Simulation summary

In$_{0.125}$Al$_{0.875}$N–Al$_{0.25}$Ga$_{0.75}$N heterointerface, (0001) orientation, at the in-plane lattice constant of GaN by HSE06 + SOC -> conduction-band edge of the second layer above that of the first layer -0.354 eV, computed band gap E$_g$ of the first layer 4.34 eV, computed band gap E$_g$ of the second layer 3.68 eV
hexagonal VP(10$\bar{1}$0)/cubic SrHg(100) interface by r2SCAN+rVV10 -> interfacial work of separation 1.59 J/m², shortest nearest-neighbor distance across the interface 2.64 Å, work function of the film minus that of the substrate 1.00 eV